GaP, N_P–Te_P center, charge +1, Cs symmetry, local vibrational mode: the highest of 3, mainly a stretch of Ga-N | r²SCAN | fraction of the mode's kinetic energy localized on the defect's N atom 0.92 | squared amplitude of the normalized mass-weighted eigenvector on a Ga atom 2.01 Å from the defect N 0.04 | displacement angle θ relative to ⟨111⟩ (defect N) 10 °
GaN, B_Ga–Mn_Ga center, charge +1, C1 symmetry, local vibrational mode: the 5th highest of 10, in a phonon gap | r²SCAN | kinetic energy distribution (KED) fraction for the more strongly contributing of 2 N atoms located 1.65 Å from the defect B 0.27 | kinetic energy distribution (KED) fraction for the more strongly contributing of 2 N atoms located 1.67 Å from the defect B 0.24 | fraction of the mode's kinetic energy localized on the defect's B atom 0.11 | squared amplitude of the normalized mass-weighted eigenvector on a N atom close to the defect 0.09 | fraction of the mode's kinetic energy on an N atom 1.67 Å from the defect's B (smaller fraction of 2 such atoms) 0.07 | fraction of the mode's kinetic energy on an N atom 1.65 Å from the defect's B (smaller fraction of 2 such atoms) 0.03